Relaxed structures from a DFT study of these cases:
- a layer of atomic N on the Al-terminated NiAl(100) surface; 4.5 N atoms/nm²
- subsurface interstitial N under the Al-terminated NiAl(100) surface
- inward diffusion of N at the Al-terminated NiAl(100) surface
- outward diffusion of N at the Al-terminated NiAl(100) surface
- the transition state for diffusion of N into the Al-terminated NiAl(100) surface

They can include metastable forms, forms that only their symmetry keeps from distorting, and reference structures, such as a clean host or a free molecule. Many lattices were held, and may come from another functional. Learned potentials proposed many of the starting structures, and made any amorphous part.

A slab (40 Al, 3 N and 32 Ni atoms), relaxed in rev-vdW-DF2 with the first 24 atoms held:
75
Lattice="8.1419 0 0 0 8.1419 0 0 0 25" pbc="T T F"
Al 2.035 0 5.5
Al 6.106 0 5.5
Al 0 2.035 5.5
Al 4.071 2.035 5.5
Al 2.035 4.071 5.5
Al 6.106 4.071 5.5
Al 0 6.106 5.5
Al 4.071 6.106 5.5
Ni 0 0 6.939
Ni 4.071 0 6.939
Ni 2.035 2.035 6.939
Ni 6.106 2.035 6.939
Ni 0 4.071 6.939
Ni 4.071 4.071 6.939
Ni 2.035 6.106 6.939
Ni 6.106 6.106 6.939
Al 2.035 0 8.379
Al 6.106 0 8.379
Al 0 2.035 8.379
Al 4.071 2.035 8.379
Al 2.035 4.071 8.379
Al 6.106 4.071 8.379
Al 0 6.106 8.379
Al 4.071 6.106 8.379
Ni 4.069 0.001 9.838
Ni 2.031 2.031 9.828
Ni 6.112 2.031 9.833
Ni 0.001 4.069 9.838
Ni 4.075 4.075 9.834
Ni 2.031 6.112 9.833
Ni 6.112 6.112 9.842
Ni 8.138 8.138 9.865
Al 2.03 0.002 11.282
Al 6.1 0.003 11.284
Al 0.001 2.03 11.282
Al 4.074 2.028 11.262
Al 2.027 4.075 11.262
Al 6.123 4.073 11.267
Al 0.003 6.1 11.284
Al 4.073 6.124 11.268
Ni 4.071 4.072 12.623
Ni 4.051 0.017 12.739
Ni 2.068 2.069 12.695
Ni 6.083 2.069 12.714
Ni 0.016 4.051 12.739
Ni 2.068 6.084 12.715
Ni 6.085 6.085 12.723
Ni 8.13 8.13 12.747
Al 2.028 0.027 14.138
Al 6.055 0.022 14.124
Al 0.024 2.027 14.137
Al 0.021 6.053 14.124
Al 4.07 2.129 14.201
Al 2.127 4.071 14.201
Al 6.043 4.073 14.179
Al 4.072 6.044 14.177
Ni 8.067 8.064 15.345
Ni 4.03 0.025 15.429
Ni 0.023 4.027 15.432
Ni 6.101 6.104 15.622
Ni 6.126 2.094 15.696
Ni 2.091 6.129 15.692
Ni 2.098 2.1 15.8
Ni 4.094 4.096 16.101
Al 1.906 0.007 16.985
Al 6.202 0.001 17.043
Al 0.006 1.898 16.981
Al -0.001 6.211 17.044
Al 4.118 1.84 17.098
Al 1.836 4.12 17.099
Al 6.326 4.102 17.079
Al 4.098 6.323 17.076
N 8.138 8.141 17.569
N 4.367 0.003 17.659
N 0.002 4.383 17.662

A slab (40 Al, 3 N and 32 Ni atoms), relaxed in rev-vdW-DF2 with the first 24 atoms held:
75
Lattice="8.1419 0 0 0 8.1419 0 0 0 25" pbc="T T F"
Al 2.035 0 5.5
Al 6.106 0 5.5
Al 0 2.035 5.5
Al 4.071 2.035 5.5
Al 2.035 4.071 5.5
Al 6.106 4.071 5.5
Al 0 6.106 5.5
Al 4.071 6.106 5.5
Ni 0 0 6.939
Ni 4.071 0 6.939
Ni 2.035 2.035 6.939
Ni 6.106 2.035 6.939
Ni 0 4.071 6.939
Ni 4.071 4.071 6.939
Ni 2.035 6.106 6.939
Ni 6.106 6.106 6.939
Al 2.035 0 8.379
Al 6.106 0 8.379
Al 0 2.035 8.379
Al 4.071 2.035 8.379
Al 2.035 4.071 8.379
Al 6.106 4.071 8.379
Al 0 6.106 8.379
Al 4.071 6.106 8.379
Ni 0.006 0.005 9.832
Ni 4.066 0.006 9.832
Ni 6.107 2.036 9.841
Ni 0.006 4.066 9.832
Ni 4.066 4.066 9.832
Ni 2.036 6.106 9.841
Ni 6.107 6.107 9.834
Ni 2.036 2.035 9.862
Al 2.036 0 11.282
Al 6.107 0.012 11.265
Al 0 2.035 11.282
Al 4.071 2.036 11.282
Al 2.036 4.071 11.282
Al 6.107 4.059 11.264
Al 0.012 6.107 11.265
Al 4.059 6.107 11.264
Ni 6.107 6.106 12.624
Ni 6.107 2.036 12.74
Ni 4.096 4.095 12.709
Ni 8.119 4.095 12.71
Ni 2.037 6.106 12.74
Ni 4.096 8.118 12.71
Ni 8.119 8.118 12.71
Ni 2.036 2.036 12.753
Al 4.083 2.036 14.135
Al 8.13 2.036 14.135
Al 2.037 4.083 14.135
Al 2.037 8.13 14.135
Al 6.108 4.146 14.178
Al 4.148 6.107 14.178
Al 8.068 6.107 14.178
Al 6.108 8.067 14.178
Ni 2.034 2.035 15.382
Ni 6.107 2.036 15.407
Ni 2.038 6.106 15.407
Ni 4.083 4.081 15.697
Ni 8.135 4.082 15.694
Ni 4.083 8.134 15.695
Ni 8.135 8.133 15.692
Ni 6.109 6.107 16.033
Al 6.109 0.176 17.043
Al 6.109 3.895 17.043
Al 0.177 6.108 17.043
Al 3.897 6.108 17.043
Al 2.037 0.063 17.055
Al 0.063 2.036 17.056
Al 4.009 2.036 17.053
Al 2.037 4.009 17.054
N 2.036 2.035 17.576
N 6.12 2.035 17.608
N 2.037 6.113 17.607

A slab (40 Al, 3 N and 32 Ni atoms), relaxed in rev-vdW-DF2 with the first 24 atoms held:
75
Lattice="8.1419 0 0 0 8.1419 0 0 0 25" pbc="T T F"
Al 2.035 0 5.5
Al 6.106 0 5.5
Al 0 2.035 5.5
Al 4.071 2.035 5.5
Al 2.035 4.071 5.5
Al 6.106 4.071 5.5
Al 0 6.106 5.5
Al 4.071 6.106 5.5
Ni 0 0 6.939
Ni 4.071 0 6.939
Ni 2.035 2.035 6.939
Ni 6.106 2.035 6.939
Ni 0 4.071 6.939
Ni 4.071 4.071 6.939
Ni 2.035 6.106 6.939
Ni 6.106 6.106 6.939
Al 2.035 0 8.379
Al 6.106 0 8.379
Al 0 2.035 8.379
Al 4.071 2.035 8.379
Al 2.035 4.071 8.379
Al 6.106 4.071 8.379
Al 0 6.106 8.379
Al 4.071 6.106 8.379
Ni 4.065 0.006 9.836
Ni 2.036 2.035 9.848
Ni 6.106 2.035 9.833
Ni 0.006 4.065 9.836
Ni 4.072 4.072 9.835
Ni 2.035 6.106 9.833
Ni 6.106 6.106 9.834
Ni -0.001 8.141 9.835
Al 2.039 0.005 11.279
Al 6.092 0.004 11.267
Al 0.005 2.038 11.279
Al 4.066 2.033 11.279
Al 2.033 4.066 11.279
Al 6.12 4.067 11.267
Al 0.003 6.092 11.267
Al 4.067 6.12 11.267
Ni 6.107 2.035 12.701
Ni 4.091 4.092 12.663
Ni 8.139 4.074 12.748
Ni 2.035 6.107 12.7
Ni 6.106 6.106 12.688
Ni 4.074 8.139 12.748
Ni 8.121 8.121 12.662
Ni 2.035 2.035 12.758
Al 8.096 1.966 14.153
Al 4.118 2.104 14.152
Al 2.103 4.119 14.153
Al 6.069 4.082 14.165
Al 4.081 6.07 14.165
Al 8.131 6.143 14.165
Al 1.966 8.095 14.154
Al 6.144 8.13 14.165
Ni 4.049 0.024 15.406
Ni 2.037 2.037 15.386
Ni 0.022 4.046 15.406
Ni 6.107 2.034 15.748
Ni 6.106 6.105 15.724
Ni 2.034 6.107 15.754
Ni 4.12 4.124 15.895
Ni 8.092 8.087 15.901
Al 5.973 0.017 17.037
Al 6.238 4.052 17.036
Al 0.014 5.969 17.039
Al 4.055 6.241 17.036
Al 2.107 0.101 17.088
Al 3.973 1.967 17.087
Al 0.1 2.104 17.088
Al 1.964 3.971 17.088
N 2.037 2.036 17.5
N 4.071 0.003 17.574
N 8.141 4.066 17.575

A slab (40 Al, 3 N and 32 Ni atoms), relaxed in rev-vdW-DF2 with the first 24 atoms held:
75
Lattice="8.1419 0 0 0 8.1419 0 0 0 25" pbc="T T F"
Al 2.035 0 5.5
Al 6.106 0 5.5
Al 0 2.035 5.5
Al 4.071 2.035 5.5
Al 2.035 4.071 5.5
Al 6.106 4.071 5.5
Al 0 6.106 5.5
Al 4.071 6.106 5.5
Ni 0 0 6.939
Ni 4.071 0 6.939
Ni 2.035 2.035 6.939
Ni 6.106 2.035 6.939
Ni 0 4.071 6.939
Ni 4.071 4.071 6.939
Ni 2.035 6.106 6.939
Ni 6.106 6.106 6.939
Al 2.035 0 8.379
Al 6.106 0 8.379
Al 0 2.035 8.379
Al 4.071 2.035 8.379
Al 2.035 4.071 8.379
Al 6.106 4.071 8.379
Al 0 6.106 8.379
Al 4.071 6.106 8.379
Ni -0.001 -0.001 9.835
Ni 4.065 0.006 9.836
Ni 2.035 2.035 9.849
Ni 6.106 2.035 9.833
Ni 0.006 4.065 9.836
Ni 4.071 4.072 9.834
Ni 2.035 6.106 9.833
Ni 6.106 6.106 9.834
Al 2.038 0.005 11.28
Al 6.093 0.003 11.267
Al 0.005 2.038 11.28
Al 4.065 2.033 11.279
Al 2.033 4.066 11.28
Al 6.119 4.067 11.267
Al 0.003 6.093 11.267
Al 4.067 6.12 11.267
Ni 6.106 2.035 12.7
Ni 4.091 4.091 12.664
Ni 8.138 4.074 12.749
Ni 2.035 6.106 12.7
Ni 6.106 6.106 12.688
Ni 4.074 8.138 12.749
Ni 8.121 8.121 12.665
Ni 2.035 2.035 12.758
Al 8.095 1.968 14.155
Al 4.117 2.102 14.154
Al 2.102 4.117 14.155
Al 6.068 4.081 14.166
Al 4.08 6.068 14.166
Al 8.131 6.143 14.166
Al 1.967 8.095 14.155
Al 6.143 8.131 14.166
Ni 4.05 0.02 15.408
Ni 2.036 2.036 15.387
Ni 0.019 4.05 15.408
Ni 6.105 6.106 15.726
Ni 6.105 2.034 15.754
Ni 2.033 6.106 15.756
Ni 4.118 4.12 15.895
Ni 8.091 8.09 15.894
Al 5.973 0.015 17.038
Al 6.237 4.054 17.037
Al 0.014 5.972 17.038
Al 4.054 6.238 17.038
Al 2.105 0.099 17.088
Al 3.971 1.964 17.089
Al 0.098 2.105 17.088
Al 1.962 3.971 17.089
N 2.034 2.035 17.5
N 4.068 0.001 17.576
N 8.14 4.067 17.576

A slab (40 Al, 3 N and 32 Ni atoms), relaxed in rev-vdW-DF2 with the first 24 atoms held:
75
Lattice="8.1419 0 0 0 8.1419 0 0 0 25" pbc="T T F"
Al 2.035 0 5.5
Al 6.106 0 5.5
Al 0 2.035 5.5
Al 4.071 2.035 5.5
Al 2.035 4.071 5.5
Al 6.106 4.071 5.5
Al 0 6.106 5.5
Al 4.071 6.106 5.5
Ni 0 0 6.939
Ni 4.071 0 6.939
Ni 2.035 2.035 6.939
Ni 6.106 2.035 6.939
Ni 0 4.071 6.939
Ni 4.071 4.071 6.939
Ni 2.035 6.106 6.939
Ni 6.106 6.106 6.939
Al 2.035 0 8.379
Al 6.106 0 8.379
Al 0 2.035 8.379
Al 4.071 2.035 8.379
Al 2.035 4.071 8.379
Al 6.106 4.071 8.379
Al 0 6.106 8.379
Al 4.071 6.106 8.379
Ni 4.071 0.019 9.845
Ni 2.037 2.032 9.849
Ni 6.105 2.032 9.849
Ni 0 4.053 9.843
Ni 4.071 4.074 9.827
Ni 2.037 6.108 9.831
Ni 6.105 6.108 9.83
Ni 0 8.139 9.833
Al 0 6.085 11.247
Al 2.044 0.011 11.275
Al 6.098 0.011 11.274
Al 0 2.019 11.279
Al 4.071 2.048 11.286
Al 2.036 4.058 11.265
Al 6.106 4.058 11.265
Al 4.071 6.139 11.257
Ni 2.028 6.099 12.648
Ni 6.114 6.099 12.648
Ni 0 4.072 12.702
Ni 4.071 4.147 12.665
Ni 0 8.068 12.675
Ni 4.071 0.011 12.761
Ni 2.03 2.041 12.75
Ni 6.111 2.041 12.75
Al 8.141 1.954 14.117
Al 4.07 2.174 14.127
Al 2.062 4.147 14.155
Al 6.079 4.147 14.155
Al 0 6.073 14.186
Al 4.071 6.102 14.178
Al 1.975 8.059 14.159
Al 6.167 8.059 14.16
Ni 4.071 0.122 15.355
Ni 2.025 2.041 15.373
Ni 6.113 2.042 15.374
Ni 0 3.972 15.56
Ni 2.007 6.082 15.821
Ni 6.138 6.082 15.823
Ni 0.001 7.966 15.822
Ni 4.072 4.19 15.851
Al 0.001 1.963 17.01
Al 1.997 3.91 17.018
Al 6.144 3.909 17.019
Al 4.072 6.323 16.998
Al 2.115 0.157 17.06
Al 6.028 0.158 17.06
Al 0.002 5.92 17.109
Al 4.069 2.048 17.198
N 4.071 0.083 17.453
N 1.962 2.045 17.557
N 6.184 2.045 17.557

A slab (40 Al, 3 N and 32 Ni atoms), relaxed in rev-vdW-DF2 with the first 24 atoms held:
75
Lattice="8.1419 0 0 0 8.1419 0 0 0 25" pbc="T T F"
Al 2.035 0 5.5
Al 6.106 0 5.5
Al 0 2.035 5.5
Al 4.071 2.035 5.5
Al 2.035 4.071 5.5
Al 6.106 4.071 5.5
Al 0 6.106 5.5
Al 4.071 6.106 5.5
Ni 0 0 6.939
Ni 4.071 0 6.939
Ni 2.035 2.035 6.939
Ni 6.106 2.035 6.939
Ni 0 4.071 6.939
Ni 4.071 4.071 6.939
Ni 2.035 6.106 6.939
Ni 6.106 6.106 6.939
Al 2.035 0 8.379
Al 6.106 0 8.379
Al 0 2.035 8.379
Al 4.071 2.035 8.379
Al 2.035 4.071 8.379
Al 6.106 4.071 8.379
Al 0 6.106 8.379
Al 4.071 6.106 8.379
Ni 8.137 0.003 9.839
Ni 2.044 2.03 9.836
Ni 6.108 2.045 9.828
Ni 0.017 4.082 9.848
Ni 4.069 4.063 9.836
Ni 2.03 6.091 9.841
Ni 6.112 6.119 9.847
Ni 4.051 8.132 9.837
Al 6.12 4.096 11.242
Al 6.076 0.014 11.258
Al 0.029 2.044 11.262
Al 4.062 2.012 11.284
Al 2.05 4.038 11.287
Al 0.002 6.118 11.281
Al 4.07 6.095 11.265
Al 2.016 8.139 11.275
Ni 6.144 2.108 12.583
Ni 8.086 0.043 12.699
Ni 4.14 4.049 12.699
Ni 8.133 4.073 12.72
Ni 2.04 6.042 12.664
Ni 6.107 6.106 12.701
Ni 4.025 8.093 12.71
Ni 2.045 2.037 12.784
Al 1.944 8.069 14.085
Al 6.129 8.133 14.08
Al 4.105 2.138 14.194
Al 8.04 2.062 14.207
Al 2.072 4.098 14.191
Al 4.08 6.03 14.158
Al 0.031 6.1 14.169
Al 6.11 4.103 14.252
N 5.354 1.237 15.282
Ni 1.959 1.969 15.396
Ni 3.871 8.05 15.41
Ni 6.183 6.197 15.632
Ni 0.006 4.139 15.675
Ni 0.105 8.038 15.736
Ni 2.092 6.101 15.768
Ni 4.18 4.266 15.971
Ni 6.099 2.651 16.426
Al 6.015 0.24 16.827
Al 0.089 2.012 17.043
Al 2.035 3.972 16.978
Al 4.139 6.337 17.14
Al 2.097 0.112 17.154
Al 3.918 2.051 17.227
Al 0.115 6.168 17.193
N 4.069 0.095 17.526
Al 6.228 4.61 17.534
N 1.98 2.081 17.575

A slab (40 Al, 3 N and 32 Ni atoms), relaxed in rev-vdW-DF2 with the first 24 atoms held:
75
Lattice="8.1419 0 0 0 8.1419 0 0 0 25" pbc="T T F"
Al 2.035 0 5.5
Al 6.106 0 5.5
Al 0 2.035 5.5
Al 4.071 2.035 5.5
Al 2.035 4.071 5.5
Al 6.106 4.071 5.5
Al 0 6.106 5.5
Al 4.071 6.106 5.5
Ni 0 0 6.939
Ni 4.071 0 6.939
Ni 2.035 2.035 6.939
Ni 6.106 2.035 6.939
Ni 0 4.071 6.939
Ni 4.071 4.071 6.939
Ni 2.035 6.106 6.939
Ni 6.106 6.106 6.939
Al 2.035 0 8.379
Al 6.106 0 8.379
Al 0 2.035 8.379
Al 4.071 2.035 8.379
Al 2.035 4.071 8.379
Al 6.106 4.071 8.379
Al 0 6.106 8.379
Al 4.071 6.106 8.379
Ni 4.069 0.005 9.841
Ni 2.038 2.03 9.841
Ni 6.098 2.043 9.835
Ni 0.005 4.066 9.843
Ni 4.06 4.079 9.839
Ni 2.046 6.098 9.839
Ni 6.102 6.112 9.843
Ni 0.008 8.135 9.835
Al 6.101 4.093 11.25
Al 0.004 6.086 11.25
Al 2.061 0.001 11.277
Al 6.092 0.006 11.258
Al 0.015 2.031 11.258
Al 4.044 2.034 11.277
Al 2.028 4.042 11.283
Al 4.078 6.135 11.282
Ni 6.097 2.075 12.595
Ni 0.01 8.104 12.595
Ni 4.074 4.1 12.659
Ni 8.11 4.059 12.714
Ni 2.032 6.077 12.659
Ni 6.138 6.12 12.714
Ni 4.087 0.033 12.797
Ni 2.019 2.002 12.797
Al 6.171 0.002 14.134
Al 8.078 2.036 14.134
Al 4.176 2.131 14.182
Al 2.047 4.116 14.166
Al 6.078 4.087 14.173
Al 0.028 6.092 14.174
Al 4.057 6.062 14.165
Al 1.93 8.047 14.183
Ni 2.1 2.041 15.378
Ni 4.008 8.137 15.378
N 7.125 1.019 15.453
Ni 8.105 4.087 15.635
Ni 6.139 6.094 15.632
Ni 4.071 4.161 15.852
Ni 2.034 6.018 15.853
Ni 5.936 2.495 16.114
Ni 0.169 7.683 16.116
Al 6.046 0.115 16.936
Al 0.06 1.922 16.936
Al 1.962 3.909 17.037
Al 4.142 6.27 17.039
Al 2.152 0.078 17.185
Al 3.954 1.961 17.186
Al 6.069 4.354 17.437
Al 0.037 5.826 17.441
N 4.089 0.016 17.526
N 2.017 2.022 17.524

A slab (40 Al, 3 N and 32 Ni atoms), relaxed in rev-vdW-DF2 with the first 24 atoms held:
75
Lattice="8.1419 0 0 0 8.1419 0 0 0 25" pbc="T T F"
Al 2.035 0 5.5
Al 6.106 0 5.5
Al 0 2.035 5.5
Al 4.071 2.035 5.5
Al 2.035 4.071 5.5
Al 6.106 4.071 5.5
Al 0 6.106 5.5
Al 4.071 6.106 5.5
Ni 0 0 6.939
Ni 4.071 0 6.939
Ni 2.035 2.035 6.939
Ni 6.106 2.035 6.939
Ni 0 4.071 6.939
Ni 4.071 4.071 6.939
Ni 2.035 6.106 6.939
Ni 6.106 6.106 6.939
Al 2.035 0 8.379
Al 6.106 0 8.379
Al 0 2.035 8.379
Al 4.071 2.035 8.379
Al 2.035 4.071 8.379
Al 6.106 4.071 8.379
Al 0 6.106 8.379
Al 4.071 6.106 8.379
Ni 0.011 0.01 9.835
Ni 2.025 2.046 9.83
Ni 6.096 2.024 9.835
Ni 4.061 4.06 9.835
Ni 8.13 4.083 9.846
Ni 2.046 6.117 9.835
Ni 6.119 6.094 9.846
Ni 4.082 8.131 9.83
Al 2.07 0.033 11.274
Al 4.038 2.001 11.274
Al 8.129 2.044 11.264
Al 6.083 4.046 11.261
Al 2.027 4.084 11.264
Al 0.024 6.13 11.261
Al 4.081 6.093 11.264
Al 6.12 8.132 11.264
Ni 0.061 0.021 12.689
Ni 6.048 2.011 12.689
Ni 1.989 2.082 12.73
Ni 4.05 4.01 12.689
Ni 8.104 4.108 12.659
Ni 6.146 6.067 12.659
Ni 2.059 6.165 12.689
Ni 4.12 8.093 12.73
Al 8.007 2.051 14.113
Al 2.019 4.207 14.113
Al 4.091 5.967 14.113
Al 6.245 8.122 14.114
Al 4.087 2.048 14.194
Al 6.088 4.048 14.184
Al 0.022 6.125 14.184
Al 2.022 8.126 14.195
Ni 1.729 2.343 15.414
Ni 4.382 7.829 15.415
N 3.056 1.016 15.493
Ni 8.108 4.104 15.649
Ni 6.144 6.068 15.649
Ni 6.143 2.086 15.845
Ni 4.126 4.102 15.842
Ni 1.984 6.071 15.844
Ni 8.111 8.085 15.845
Al 2.173 0.131 17.041
Al 3.941 1.898 17.041
Al 0.065 2.031 17.142
Al 2.04 4.007 17.142
Al 6.149 4.108 17.146
Al 8.104 6.062 17.146
Al 4.072 6.164 17.143
Al 6.047 8.139 17.142
N 1.955 2.117 17.661
N 4.158 8.054 17.662

A slab (40 Al, 3 N and 32 Ni atoms), relaxed in rev-vdW-DF2 with the first 24 atoms held:
75
Lattice="8.1419 0 0 0 8.1419 0 0 0 25" pbc="T T F"
Al 2.035 0 5.5
Al 6.106 0 5.5
Al 0 2.035 5.5
Al 4.071 2.035 5.5
Al 2.035 4.071 5.5
Al 6.106 4.071 5.5
Al 0 6.106 5.5
Al 4.071 6.106 5.5
Ni 0 0 6.939
Ni 4.071 0 6.939
Ni 2.035 2.035 6.939
Ni 6.106 2.035 6.939
Ni 0 4.071 6.939
Ni 4.071 4.071 6.939
Ni 2.035 6.106 6.939
Ni 6.106 6.106 6.939
Al 2.035 0 8.379
Al 6.106 0 8.379
Al 0 2.035 8.379
Al 4.071 2.035 8.379
Al 2.035 4.071 8.379
Al 6.106 4.071 8.379
Al 0 6.106 8.379
Al 4.071 6.106 8.379
Ni 0.002 0.006 9.837
Ni 4.067 0.009 9.841
Ni 2.045 2.032 9.84
Ni 6.104 2.033 9.836
Ni 0.002 4.062 9.838
Ni 4.068 4.069 9.836
Ni 2.041 6.108 9.837
Ni 6.097 6.109 9.838
Al 0 6.107 11.219
Al 2.042 0.006 11.283
Al 6.093 0.005 11.271
Al 0.015 2.03 11.266
Al 4.067 2.032 11.289
Al 2.039 4.057 11.271
Al 6.105 4.071 11.258
Al 4.065 6.122 11.265
Ni 8.12 0.006 12.691
Ni 6.131 2.052 12.682
Ni 4.085 4.096 12.682
Ni 8.134 4.052 12.692
Ni 2.04 6.084 12.69
Ni 6.087 6.1 12.692
Ni 2.027 2.042 12.763
Ni 4.077 8.134 12.762
Al 8.132 6.097 13.943
Al 1.998 8.101 14.134
Al 6.124 0.036 14.156
Al 8.102 2.027 14.19
Al 4.134 2.1 14.158
Al 2.068 4.09 14.157
Al 6.085 4.051 14.165
Al 4.06 6.07 14.19
Ni 4.048 0.03 15.41
Ni 2.063 2.008 15.408
Ni 8.132 4.067 15.713
Ni 6.097 6.102 15.709
Ni 6.13 2.1 15.829
Ni 4.13 4.1 15.827
Ni 1.974 6.103 15.834
N 8.09 6.062 15.783
Ni 0.001 8.086 15.822
Al 0.125 2.026 17.008
Al 4.059 6.234 17.011
Al 5.977 0.046 17.077
Al 3.991 1.959 17.091
Al 2.077 3.941 17.076
Al 2.133 0.098 17.184
Al 6.113 4.085 17.228
N 2.025 2.041 17.583
N 4.076 8.134 17.583
Al 8.127 6.105 17.669

A slab (40 Al, 3 N and 32 Ni atoms), relaxed in rev-vdW-DF2 with the first 24 atoms held:
75
Lattice="8.1419 0 0 0 8.1419 0 0 0 25" pbc="T T F"
Al 2.035 0 5.5
Al 6.106 0 5.5
Al 0 2.035 5.5
Al 4.071 2.035 5.5
Al 2.035 4.071 5.5
Al 6.106 4.071 5.5
Al 0 6.106 5.5
Al 4.071 6.106 5.5
Ni 0 0 6.939
Ni 4.071 0 6.939
Ni 2.035 2.035 6.939
Ni 6.106 2.035 6.939
Ni 0 4.071 6.939
Ni 4.071 4.071 6.939
Ni 2.035 6.106 6.939
Ni 6.106 6.106 6.939
Al 2.035 0 8.379
Al 6.106 0 8.379
Al 0 2.035 8.379
Al 4.071 2.035 8.379
Al 2.035 4.071 8.379
Al 6.106 4.071 8.379
Al 0 6.106 8.379
Al 4.071 6.106 8.379
Ni -0.001 0.003 9.839
Ni 6.107 2.034 9.839
Ni 4.051 4.083 9.816
Ni 2.056 6.095 9.815
Ni 4.12 0.026 9.86
Ni 1.987 2.01 9.86
Ni 8.13 4.006 9.854
Ni 6.119 6.172 9.854
Al 6.089 4.15 11.21
Al 0.019 6.029 11.209
Al 3.996 2.051 11.256
Al 2.021 4.034 11.282
Al 4.087 6.144 11.282
Al 2.111 8.127 11.255
Al 6.135 0.048 11.363
Al 8.114 1.99 11.362
Ni 5.823 2.386 12.686
Ni 4.038 4.147 12.699
Ni 8.137 4.091 12.718
Ni 2.07 6.033 12.698
Ni 6.113 6.089 12.717
Ni 0.285 7.794 12.686
Ni 4.068 0.001 12.793
Ni 2.04 2.035 12.793
N 7.125 1.019 12.864
Al 8.059 2.055 14.192
Al 2.046 4.09 14.234
Al 4.063 6.091 14.234
Al 6.193 8.124 14.193
Al 4.052 2.197 14.252
Al 6.066 4.164 14.273
Al 0.043 6.017 14.274
Al 2.057 7.983 14.251
Ni 4.176 0.146 15.406
Ni 1.935 1.893 15.406
Ni 8.116 4 15.689
Ni 6.137 6.178 15.691
Ni 6.061 2.214 15.857
Ni 0.051 7.964 15.86
Ni 4.127 4.209 15.982
Ni 1.984 5.972 15.984
Al 6.055 0.106 17.027
Al 0.06 1.932 17.026
Al 2.151 0.049 17.135
Al 3.963 1.991 17.135
Al 2.001 3.862 17.06
Al 4.113 6.319 17.059
Al 6.163 4.183 17.238
Al 8.09 5.992 17.24
N 4.13 0.052 17.573
N 1.985 1.988 17.572

A slab (40 Al, 3 N and 32 Ni atoms), relaxed in rev-vdW-DF2 with the first 24 atoms held:
75
Lattice="8.1419 0 0 0 8.1419 0 0 0 25" pbc="T T F"
Al 2.035 0 5.5
Al 6.106 0 5.5
Al 0 2.035 5.5
Al 4.071 2.035 5.5
Al 2.035 4.071 5.5
Al 6.106 4.071 5.5
Al 0 6.106 5.5
Al 4.071 6.106 5.5
Ni 0 0 6.939
Ni 4.071 0 6.939
Ni 2.035 2.035 6.939
Ni 6.106 2.035 6.939
Ni 0 4.071 6.939
Ni 4.071 4.071 6.939
Ni 2.035 6.106 6.939
Ni 6.106 6.106 6.939
Al 2.035 0 8.379
Al 6.106 0 8.379
Al 0 2.035 8.379
Al 4.071 2.035 8.379
Al 2.035 4.071 8.379
Al 6.106 4.071 8.379
Al 0 6.106 8.379
Al 4.071 6.106 8.379
Ni 4.056 0 9.83
Ni 8.128 0.023 9.836
Ni 2.042 2.018 9.834
Ni 6.112 2.041 9.835
Ni 0.025 4.08 9.839
Ni 4.092 4.058 9.837
Ni 2.021 6.091 9.848
Ni 6.089 6.114 9.835
Al 8.114 6.131 11.247
Al 6.064 0.017 11.266
Al 4.073 2.007 11.283
Al 0.022 2.07 11.28
Al 2.067 4.026 11.262
Al 6.157 4.08 11.26
Al 4.044 6.107 11.26
Al 2.019 8.129 11.278
Ni 8.067 0.04 12.661
Ni 6.135 2.073 12.689
Ni 4.158 4.055 12.652
Ni 2.016 6.076 12.662
Ni 6.068 6.116 12.665
Ni 2.047 1.998 12.754
Ni 0.017 4.095 12.765
Ni 4.032 8.107 12.766
Al 1.918 8.094 14.148
Al 6.056 0.085 14.192
Al 4.19 2.026 14.194
Al 8.099 1.998 14.195
Al 2.362 3.898 14.193
Al 6.096 4.07 14.221
N 1.069 5.156 14.214
Al 4.095 6.043 14.162
Al 7.864 6.354 14.207
Ni 2.063 1.954 15.445
Ni 3.939 8.079 15.419
Ni 0.077 4.067 15.638
Ni 6.029 6.123 15.713
Ni 6.154 2.107 15.905
Ni 4.217 4.051 15.917
Ni 1.912 6.096 15.867
Ni 8.02 8.139 15.887
Al 3.983 6.197 17.039
Al 5.911 0.004 17.052
Al 2.059 0.065 17.144
Al 3.966 1.914 17.129
Al 0.131 2.071 17.055
Al 2.111 3.934 17.063
Al 6.262 4.142 17.193
Al 8.033 6.114 17.207
N 2.012 2.036 17.615
N 4.03 8.107 17.602

A slab (40 Al, 3 N and 32 Ni atoms), relaxed in rev-vdW-DF2 with the first 24 atoms held:
75
Lattice="8.1419 0 0 0 8.1419 0 0 0 25" pbc="T T F"
Al 2.035 0 5.5
Al 6.106 0 5.5
Al 0 2.035 5.5
Al 4.071 2.035 5.5
Al 2.035 4.071 5.5
Al 6.106 4.071 5.5
Al 0 6.106 5.5
Al 4.071 6.106 5.5
Ni 0 0 6.939
Ni 4.071 0 6.939
Ni 2.035 2.035 6.939
Ni 6.106 2.035 6.939
Ni 0 4.071 6.939
Ni 4.071 4.071 6.939
Ni 2.035 6.106 6.939
Ni 6.106 6.106 6.939
Al 2.035 0 8.379
Al 6.106 0 8.379
Al 0 2.035 8.379
Al 4.071 2.035 8.379
Al 2.035 4.071 8.379
Al 6.106 4.071 8.379
Al 0 6.106 8.379
Al 4.071 6.106 8.379
Ni 4.11 0.006 9.844
Ni 8.099 0.001 9.84
Ni 6.108 2.035 9.85
Ni 2.042 2.074 9.845
Ni 4.07 4.072 9.85
Ni 2.036 6.063 9.84
Ni 0.002 4.068 9.857
Ni 6.104 6.108 9.857
Al 2.037 0.001 11.026
Al 6.093 0.007 11.34
Al 8.139 2.046 11.291
Al 4.088 2.051 11.303
Al 2.042 4.056 11.34
Al 6.105 4.069 11.303
Al 4.082 6.103 11.291
Al 8.124 6.089 11.277
Ni 2.008 6.088 12.747
Ni 8.124 8.114 12.748
Ni 2.033 2.038 12.827
Ni 6.133 2.063 12.752
Ni 4.099 4.097 12.752
Ni 8.127 4.079 12.751
Ni 6.115 6.091 12.751
N 2.022 8.127 12.836
Ni 4.075 8.138 12.827
Al 4.154 2.117 14.238
Al 2.035 4.136 14.224
Al 6.173 8.141 14.224
Al 8.105 2.025 14.261
Al 6.105 4.069 14.263
Al 4.06 6.069 14.261
Al 8.093 6.058 14.311
Al 1.943 8.047 14.644
Ni 4.147 0.069 15.504
Ni 2.106 2.11 15.504
Ni 8.133 4.004 15.748
Ni 6.038 6.098 15.746
Ni 6.153 2.031 15.875
Ni 4.067 4.116 15.873
Ni 1.863 6.05 16.03
Ni 8.086 7.972 16.029
Al 0.13 1.973 17.082
Al 4.007 6.235 17.081
Al 3.999 1.962 17.173
Al 2.03 3.936 17.153
Al 6.086 4.05 17.18
Al 5.974 8.133 17.154
Al 2.125 0.088 17.334
Al 7.967 5.932 17.286
N 2.018 2.04 17.689
N 4.078 8.123 17.689
